1. aqueous cleavage of the Si-O bond of Si(OSi(OH)3)(OH)2-OSi(OH)3 (a cluster model of SiO2) by H3PO4, 3 extra explicit H2O, [etchant] = 1 M, associative pathway: r²SCAN-D4/SMD//B3LYP-D4 (remark: this method missed its lab check) overall free-energy barrier ΔG‡ (25 °C, largest climb from the reactants or any earlier minimum) 57.7 kJ mol⁻¹, log₁₀(k_TST/s⁻¹) per bond (25 °C, [etchant] = 1 M) 2.7
2. H3PO4-mediated Si–N bond scission in the SiBN model cluster Si(OH)3-NHBH2 in water, explicit solvation by 3 further H2O, 1 mol dm⁻³ etchant, associative mechanism as an alternative to the lowest route found: r²SCAN-D4/SMD//B3LYP-D4 (remark: this method missed its lab check; ωB97M-V's Si-N barriers are far below those from measured etch rates) overall free-energy barrier ΔG‡ (25 °C, largest climb from the reactants or any earlier minimum) 91.2 kJ mol⁻¹
3. aqueous cleavage of the Si-H bond of Si(SiH3)(PH2)(OH)-H (a cluster model of silicon with phosphorus) by F⁻, explicit solvation by 3 further H2O, 1 mol dm⁻³ etchant, associative mechanism as an alternative to the lowest route found: LC-ωPBE-D3(BJ)/SMD//B3LYP-D4 (remark: this method missed its lab check) overall free-energy barrier ΔG‡ (25 °C, largest climb from the reactants or any earlier minimum) 95.0 kJ mol⁻¹
4. aqueous cleavage of the Si-Cl bond of Si(OSiH3)(OH)2-Cl (a cluster model of SiO2 with leftover Cl) by HF, with 3 extra explicit water molecules and 1 M etchant, via a direct route with no adduct, other than the lowest route identified: LC-ωPBE-D3(BJ)/SMD//B3LYP-D4 (remark: this method missed its lab check) overall free-energy barrier ΔG‡ (25 °C, largest climb from the reactants or any earlier minimum) 49.6 kJ mol⁻¹
5. SiF3–OSiF3 + H2O (aqueous Si–O cleavage, SiO2 cluster model), in pure water, 3 extra waters treated explicitly, associative pathway other than the most favorable one found: r²SCAN-D4/SMD//B3LYP-D4 (remark: this method missed its lab check; rough, as a constrained structure stands in for a saddle) overall free-energy barrier ΔG‡ (25 °C, largest climb from the reactants or any earlier minimum) 25.6 kJ mol⁻¹
6. WO2(OH)–OWO2OH + H2O (aqueous W–O cleavage, WO3 cluster model), pure-water hydrolysis, 3 explicit water molecules added: ωB97M-V/SMD//B3LYP-D4 (remark: this method missed its lab check; the metal has fewer neighbors than in many solids, so may react far more easily than its film; the metal may hold too few waters; ωB97M-V's barriers on metals are below measured ones; forms with a further bridge, which can be much lower, were left out) overall free-energy barrier ΔG‡ (25 °C, largest climb from the reactants or any earlier minimum) 52.1 kJ mol⁻¹, log10 of the Eyring rate constant per bond (s⁻¹) in pure water at 25 °C 3.7
7. the aqueous cleavage of the In-O bond of In(OH)2(H2O)-OIn(OH)2(H2O) (a cluster model of In2O3) by two HF, 3 further explicit waters, etchant at 1 mol/L, its parts already together, a path on which the metal first binds the new group: ωB97M-V/C-PCM//B3LYP-D4 (remark: this method missed its lab check; the metal has fewer neighbors than in many solids, so may react far more easily than its film; the metal may hold too few waters; ωB97M-V's barriers on metals are below measured ones; forms with a further bridge, which can be much lower, were left out) overall free-energy barrier ΔG‡ (25 °C, largest climb from the reactants or any earlier minimum) 45.7 kJ mol⁻¹, log10 of the per-bond transition state theory rate in s⁻¹ at 25 °C with 1 M preformed etchant complex 4.8
8. splitting of the germanium–hydrogen bond of Ge(SiH3)2(OH)–H (a cluster mimicking SiGe) by the OH⁻ anion in water, 3 extra explicit H2O, [etchant] = 1 M, associative pathway: r²SCAN-D4/SMD//B3LYP-D4 (remark: this method missed its lab check; rough, as its top isn't a saddle; ωB97M-V's barriers for Ge and SiGe are far above those from measured etch rates) overall free-energy barrier ΔG‡ (25 °C, largest climb from the reactants or any earlier minimum) 93.9 kJ mol⁻¹, log₁₀(k_TST/s⁻¹) per bond (25 °C, [etchant] = 1 M) -3.7